According to harmonic transition-state theory on RPBE//rev-vdW-DF2, CH3C(O)O* → CH2C(O)O* + H* on Ir(111) precovered with 9.7 O/nm² (surface cell area 1.03 nm²) (remark: the layer rearranges into a higher form than its reference, and a lower one may exist; the barrier may be too high, as the path starts above the reactants' lowest state; the search may have missed a lower arrangement of the layer) has a log10 k_fwd (s⁻¹) at 200 °C of -10.7, a log10 k_fwd (s⁻¹) at 300 °C of -6.8, a log10 k_fwd (s⁻¹) at 400 °C of -4.1 and a log₁₀(k_−1/s⁻¹), reverse step, per site with θ = 1 for each reacting adsorbate, T = 300 °C of 9.4.